{"compound": "loss of one O atom from adsorbed MoO₂F to the Mo(110) surface, leaving MoOF* and O*", "method": "RPBE//rev-vdW-DF2", "E_a from the adsorbed reactant [eV]": 0.20}
{"compound": "the reaction SiClCH3* → CH3* + SiCl* on Si-terminated NiSi2(111)", "method": "optB88-vdW//rev-vdW-DF2", "remark": "the same calculation in rev-vdW-DF2 missed its lab check", "E_a from the adsorbed reactant [eV]": 1.37}
{"compound": "elementary step SiHOC(CH₃)(CHC(CH₃)(O))(ads) → acac(ads) + SiH(ads) on the Ru(0001) surface", "system": "acac: acetylacetonate", "method": "optB88-vdW//rev-vdW-DF2", "remark": "the same calculation in rev-vdW-DF2 missed its lab check", "E_a from the adsorbed reactant [eV]": 0.42}
{"compound": "loss of one Cl atom from adsorbed SiCl₃ to the Ni/Si-terminated NiSi(111) surface, leaving SiCl₂* and Cl*", "method": "rev-vdW-DF2", "remark": "this method missed its lab check", "E_a from the adsorbed reactant [eV]": 0.15}
{"compound": "Mo(NH₃)(OH)* → Mo(NH₂)(OH)* + H* on the Mo/N-terminated β-Mo₂N(001) surface", "method": "optB88-vdW//rev-vdW-DF2", "remark": "the same calculation in rev-vdW-DF2 missed its lab check", "E_a from the adsorbed reactant [eV]": 0.62}
{"compound": "reaction Ir(EtCp)(cod)* → Ir(cyclo[CH2CH2CHCHCH2CHCHCH])(EtCp)* + H* on Al/Ir-terminated IrAl(110) precovered with 4.5 Al per nm²", "system": "1.79 nm² cell, cod: 1,5-cyclooctadiene", "method": "optB88-vdW//rev-vdW-DF2", "remark": "the same calculation in rev-vdW-DF2 missed its lab check on clean surfaces' barriers", "E_a from the adsorbed reactant [eV]": 0.93, "TS energy vs. gas-phase reactant [eV]": -2.09}
{"compound": "dissociation of CH₃NH* into CH₃N* and H* on Si-terminated hexagonal MoSi₂(101̄1)", "method": "optB88-vdW//rev-vdW-DF2", "remark": "the same calculation in rev-vdW-DF2 missed its lab check", "E_a from the adsorbed reactant [eV]": 1.24}
{"compound": "surface reaction SiH₂(CH₃)₂_ads → SiH₂CH₃_ads + CH₃_ads over Co(0001)", "method": "optB88-vdW//rev-vdW-DF2", "remark": "the same calculation in rev-vdW-DF2 missed its lab check; the path may rise further; it probably has a faster way to split; only an estimate, as no saddle converged; further bonds break past the saddle", "E_a from the adsorbed reactant [eV]": 0.08, "TS energy vs. gas-phase reactant [eV]": -0.31}
{"compound": "AlH(N(CH₃)₃)* → Al(N(CH₃)₃)* + H* on the Al/Sc-terminated Al₃Sc(111) surface", "method": "RPBE//rev-vdW-DF2", "E_a from the adsorbed reactant [eV]": 0.32}
{"compound": "surface reaction CH₃CH(CH₃)OH_ads → CH₃CH(CH₃)O_ads + H_ads on Rh(111) with 9.9 × 10¹⁴ cm⁻² of preadsorbed CO", "system": "surface cell area 1.01 nm²", "method": "RPBE//rev-vdW-DF2", "remark": "the reactant is unbound in this method, so this means little", "E_a from the adsorbed reactant [eV]": 1.69}
{"compound": "reaction Ru(Me-amd)2(CO)* → Ru(Me-amd)2* + CO* on Al-terminated RuAl(100)", "system": "Me-amd: N,N'-dimethylacetamidinate", "method": "optB88-vdW//rev-vdW-DF2", "remark": "the same calculation in rev-vdW-DF2 missed its lab check", "E_a from the adsorbed reactant [eV]": 1.72}
{"compound": "loss of one H atom from adsorbed CH₃C(CH₂)OH to the Co/Si-terminated CoSi₂(110) surface, leaving CH₃C(CH)OH* and H*", "method": "rev-vdW-DF2", "remark": "this method missed its lab check", "E_a from the adsorbed reactant [eV]": 0.89, "TS energy vs. gas-phase reactant [eV]": -0.39}
{"compound": "loss of one H atom from adsorbed CH₃CHC(O)CHCCC to the Ir(211) surface, leaving CH₂CHC(O)CHCCC* and H*", "method": "r²SCAN+rVV10//rev-vdW-DF2", "remark": "the same calculation in rev-vdW-DF2 missed its lab check", "E_a from the adsorbed reactant [eV]": 0.43}
{"compound": "loss of one O atom from adsorbed HCOOH to the W(110) surface, leaving CHOH* and O*", "method": "rev-vdW-DF2", "remark": "this method missed its lab check", "E_a from the adsorbed reactant [eV]": 0.35, "TS energy vs. gas-phase reactant [eV]": -1.46}
{"compound": "the reaction CH4* → CH3* + H* on Al/Ni-terminated NiAl(110)", "method": "rev-vdW-DF2", "remark": "this method missed its lab check", "E_a from the adsorbed reactant [eV]": 1.36, "TS energy vs. gas-phase reactant [eV]": 1.25}
{"compound": "the reaction Cu(acac)* → Cu* + acac* on Al-terminated θ-CuAl2(001)", "system": "acac: acetylacetonate", "method": "r²SCAN+rVV10//rev-vdW-DF2", "remark": "the same calculation in rev-vdW-DF2 missed its lab check; the surface itself rearranges; the saddle has no imaginary mode on a rigid slab", "E_a from the adsorbed reactant [eV]": 0.32}
{"compound": "splitting of the IrI adsorbate into iridium and iodine adatoms on the silicon-terminated (011) face of IrSi (unit-cell edges b < a < c)", "method": "rev-vdW-DF2", "remark": "this method missed its lab check; the top lies below the separated reactants or products", "E_a from the adsorbed reactant [eV]": 0.54}
{"compound": "elementary reaction Ta(CH₃CH(CH₂)CH₃)Br₄* → TaBr₄* + CH₃CH(CH₂)CH₃* on the Al termination of Al₃Ta(110)", "method": "r²SCAN+rVV10//rev-vdW-DF2", "remark": "the same calculation in rev-vdW-DF2 missed its lab check; the barrier may be too low, as DFT didn't follow the whole path", "E_a from the adsorbed reactant [eV]": 0.40}
{"compound": "cleavage of oxygen from surface-bound CH₃O, with CH₃ and O both staying adsorbed, on C54-TiSi₂(111) terminated by silicon", "method": "r²SCAN+rVV10//rev-vdW-DF2", "remark": "the same calculation in rev-vdW-DF2 missed its lab check", "E_a from the adsorbed reactant [eV]": 1.47}
{"compound": "elementary step CCCCC* → CCCC* + C* on the Ni termination of δ-Ni₂Si(100) in the b < a < c cell setting", "method": "r²SCAN+rVV10//rev-vdW-DF2", "remark": "the same calculation in rev-vdW-DF2 missed its lab check", "E_a from the adsorbed reactant [eV]": 1.29}
{"compound": "the reaction CH3NH* → CH2NH* + H* on Al-terminated γ-TiAl(110)", "method": "r²SCAN+rVV10//rev-vdW-DF2", "remark": "the same calculation in rev-vdW-DF2 missed its lab check; the slab's lower magnetic state isn't used", "E_a from the adsorbed reactant [eV]": 1.52}
{"compound": "CHC* → CH* + C* on Si-terminated TaSi₂(101̄2)", "method": "rev-vdW-DF2", "remark": "this method missed its lab check", "E_a from the adsorbed reactant [eV]": 1.12}
{"compound": "dissociation step N₂* → 2N* on the silicon-terminated (011) surface of PtSi (indexed with b < a < c)", "method": "r²SCAN+rVV10//rev-vdW-DF2", "remark": "the same calculation in rev-vdW-DF2 missed its lab check; a structure isn't fully relaxed; the surface itself rearranges; a much lower path may exist", "E_a from the adsorbed reactant [eV]": 3.13, "TS energy vs. gas-phase reactant [eV]": 3.01}
{"compound": "loss of one H atom from adsorbed CH₃CH(CH₃)NC(CH₃)NC(CH₂)CH₃ to the Cu(111) surface, leaving CH₃CH(CH₂)NC(CH₃)NC(CH₂)CH₃* and H*", "method": "r²SCAN+rVV10//rev-vdW-DF2", "remark": "the same calculation in rev-vdW-DF2 missed its lab check", "E_a from the adsorbed reactant [eV]": 1.24}